DFT results

| crystal | system | method | expectation value of the S² operator with the atoms 1.2 Å apart | expectation value of the S² operator with the atoms 1.3 Å apart | expectation value of the S² operator with the atoms 1.4 Å apart | expectation value of the S² operator with the atoms 1.5 Å apart | expectation value of the S² operator with the atoms 1.6 Å apart | expectation value of the S² operator with the atoms 1.8 Å apart |
|---|---|---|---|---|---|---|---|---|
| single gas-phase pair of neutral Na and Re atoms | spin-polarized (unrestricted), lowest state found | scalar-relativistic r²SCAN | 2.02 | 2.02 | 2.08 | 2.10 | 2.14 | 6.13 |